Computed values

## InBiSb2S6 (space group Cm, No. 8), at 8 GPa
HSE06+D3(BJ) results
calculated smallest direct gap: 1.028 eV

## indium(III) arsenate (InAsO4) (space group I41/a, No. 88)
DD-r²SCANH results
calculated smallest direct gap: 4.676 eV

## YSc5N6 (space group P-3m1)
PBEsol results
lowest optical phonon at the zone centre (negative if imaginary): 102.5 cm⁻¹

## BaAl2H2 (space group P-3m1)
PBEsol results
density: 3.647 g/cm³
lattice constant a: 4.612 Å
lattice constant c: 4.777 Å

## ordered Mg0.75Cd0.25Te (space group P-4m2, No. 115)
SG4 results
lowest optical phonon at the zone centre (negative if imaginary): 35.59 cm⁻¹

## nickel monoaluminide (NiAl) (space group Pmmn, No. 59)
LDA results
formation energy: -0.6 eV/atom
measured: NiAl (Pm-3m): formation enthalpy -118 kJ/mol (ordered)

## CuAl2Mo (space group Pmmm, No. 47)
HSE06 results
density of states within about 0.2 eV of the Fermi level: 0.393 states/eV per atom
mean Fermi velocity: 6.553 10⁵ m/s

## GaAu2Mn (space group Fm-3m, No. 225), in the MnCu2Ga lattice
PET-OMat-S (machine-learned potential) results
lowest optical phonon at the zone centre (negative if imaginary): 149.5 cm⁻¹

## AgMg2BaSi (space group I4mm, No. 107)
PET-OMAD-S (machine-learned potential) results
bulk modulus: 43 GPa

## NbWS2Se2 (space group Amm2, No. 38)
HSE06+D3(BJ) results
calculated band gap: 0.0 eV

## Co2LiSn (space group Fm-3m), on the lattice of Co2FeSn
r²SCAN+SOC results
net magnetic moment: 0.0 μB/atom

## Cu8VNb (space group Cmmm, No. 65)
r2SCAN results
remark: without LO-TO splitting
highest zone-center phonon frequency: 292 cm-1

## TiAuGa2 (space group P4/mmm)
PBEsol results
volume: 16 Å³/atom

## L12-ordered CuAu3, uniaxial [111] strain of -4.5%
EAM (force field) results
lowest optical phonon at the zone centre (negative if imaginary): 75.76 cm⁻¹

## HfZr2S2Se2Te2 (space group Cm), +2.4% biaxial strain in the (001) plane
r²SCAN+D3(BJ) results
volume: 28 Å³/atom

## GaSbSSe3 (space group P1, No. 1)
PBEsol results
volume: 27 Å³/atom

## Ti2TaN3 (space group Amm2, No. 38)
PET-OMAD-S (machine-learned potential) results
volume: 10 Å³/atom

## YLa2Ag (space group P4/mmm, No. 123)
PBEsol results
density of states within about 0.2 eV of the Fermi level: 1.120 states/eV per atom
shear modulus (Hill average): 17.39 GPa
Young's modulus (Hill average): 45.73 GPa
elastic constant C11: 84.67 GPa
elastic constant C12: 13.61 GPa
elastic constant C13: 29.46 GPa

## CsCaSb (space group P4/nmm)
PBEsol results
bulk modulus: 19 GPa

## Hf4O (space group Pm-3m, No. 221)
WC results
density of states within about 0.2 eV of the Fermi level: 0.723 states/eV per atom

## In2Cu2Co (space group P3m1, No. 156), at 16 GPa
PBEsol results
volume: 14 Å³/atom

## In3Al4P7 (space group R3m), +3.6% uniaxial strain along [1-100], other dimensions held
PBEsol results
static dielectric constant: 12

## Pd2Ni4ZnCd5 (space group I4/mmm), at 4.5 GPa
LDA (VWN) results
density of states within about 0.4 eV of the Fermi level: 0.411 states/eV per atom

## NbLu3N4 (space group Cmmm, No. 65)
WC results
density of states within about 0.2 eV of the Fermi level: 0.251 states/eV per atom